Computed values

RPBE//rev-vdW-DF2 run on HCOOH* → COOH* + H* on Mo(110) already carrying 5.3 × 10¹⁴ Br adatoms/cm², lateral cell area: 1.12 nm² (remark: the layer rearranges into a higher form than its reference, and a lower one may exist; the barrier may be too high, as the path starts above the reactants' lowest state) finished: reverse activation barrier from the separately adsorbed products = 0.89 eV
r²SCAN+rVV10//rev-vdW-DF2 run on reaction HCOOH* → HCO* + OH* on Ru(0001) precovered with 1.3 (EtCp) per nm², lateral cell area: 1.59 nm² (remark: the same calculation in rev-vdW-DF2 missed its lab check on clean surfaces' barriers; an adsorbed state may be short-lived) finished: reverse activation barrier from the separately adsorbed products = 0.94 eV
r²SCAN+rVV10//rev-vdW-DF2 run on elementary step Si₂H₆_ad → 2 SiH₃_ad on Rh(111) with a Cl precoverage of 4.0 × 10¹⁴ atoms/cm², lateral cell area: 1.01 nm² (remark: the same calculation in rev-vdW-DF2 missed its lab check on clean surfaces' barriers; an adsorbed state may be short-lived; the path may rise further; only an estimate, as no saddle converged; the slab's lower magnetic state isn't used; further bonds break past the saddle) finished: reverse activation barrier from the separately adsorbed products = 3.96 eV
r²SCAN+rVV10//rev-vdW-DF2 run on dissociation of adsorbed O₂ into 2 O adatoms on Si-terminated tetragonal MoSi₂(112) at an initial O coverage of 12.1 nm⁻², lateral cell area: 1.24 nm² (remark: the same calculation in rev-vdW-DF2 missed its lab check on clean surfaces' barriers; the surface itself rearranges; the layer rearranges into a higher form than its reference, and a lower one may exist; the layer has a lower arrangement that the search missed; may include a further rebuilding of the surface; the path may rise further; only an estimate, as no saddle converged) finished: reverse activation barrier from the separately adsorbed products = 4.69 eV
r²SCAN+rVV10//rev-vdW-DF2 run on the reaction CuI* → Cu* + I* on Al-terminated θ-CuAl2(001) precovered with 10.9 Al per nm², 1.46 nm² cell (remark: the same calculation in rev-vdW-DF2 missed its lab check on clean surfaces' barriers; the saddle has no imaginary mode on a rigid slab) finished: reverse activation barrier from the separately adsorbed products = 0.60 eV, energy of the transition state relative to the gas-phase reactant = -4.02 eV, energy of the transition state less that on the clean surface, both relative to the gas = -0.63 eV
RPBE//rev-vdW-DF2 run on dissociation of adsorbed HCl into Cl* and H* on Ir(111) at a Cl precoverage of 6.8 nm⁻², lateral cell area: 1.03 nm² finished: reverse activation barrier from the separately adsorbed products = 0.82 eV
optB88-vdW//rev-vdW-DF2 run on the reaction CHCHCHCC* → CHCHCH* + C2* on Si-terminated CoSi2(111) precovered with 16.1 Si per nm², 1.12 nm² cell (remark: the same calculation in rev-vdW-DF2 missed its lab check on clean surfaces' barriers; the surface itself rearranges; the products may have a lower form, or attract) finished: reverse activation barrier from the separately adsorbed products = 0.22 eV
optB88-vdW//rev-vdW-DF2 run on the reaction Ni(Cp)* → Ni* + (Cp)* on Al/Ni-terminated NiAl(110) precovered with 12.8 Al per nm², 0.94 nm² cell (remark: the same calculation in rev-vdW-DF2 missed its lab check on clean surfaces' barriers; the surface itself rearranges; the barrier may be too high, as the path starts above the reactants' lowest state; the saddle is mainly another motion than the bond's breaking) finished: reverse activation barrier from the separately adsorbed products = 1.10 eV
r²SCAN+rVV10//rev-vdW-DF2 run on reaction Ti(N(CH3)2)4* → Ti(N(CH3)2)3* + N(CH3)2* on Si-terminated C54-TiSi2(111) precovered with 8.8 Si per nm², lateral cell area: 1.82 nm² (remark: the same calculation in rev-vdW-DF2 missed its lab check on clean surfaces' barriers; the surface itself rearranges; the barrier may be far too high, as the path may not begin at the reactant's lowest pose; the search may have missed a lower arrangement of the layer; DFT didn't follow the whole path) finished: reverse activation barrier from the separately adsorbed products = 1.83 eV
rev-vdW-DF2 run on reaction CH3* → CH2* + H* on Al-terminated RuAl(100) precovered with 5.6 CH3 per nm², lateral cell area: 1.07 nm² (remark: this method missed its lab check on clean surfaces' barriers) finished: reverse activation barrier from the separately adsorbed products = 0.99 eV, energy of the transition state less that on the clean surface, both relative to the gas = 0.12 eV
r²SCAN+rVV10//rev-vdW-DF2 run on formation of Co(CH₂CHCH)(CO)₃* and H* from Co(CH₂CHCH₂)(CO)₃* on the Co/Si-terminated CoSi(100) slab at an initial coverage of 14.1 Si* per nm², lateral cell area: 1.56 nm² (remark: the same calculation in rev-vdW-DF2 missed its lab check on clean surfaces' barriers; the surface itself rearranges; an adsorbed state may be short-lived; the slab's lower magnetic state isn't used) finished: reverse activation barrier from the separately adsorbed products = 2.04 eV